Simulation summary

LaY2O4 in #166
functional: r²SCAN
average volume per atom: 14.7 Å³ per atom

ScHf2CN2 in #129
functional: r²SCAN
average volume per atom: 11.8 Å³ per atom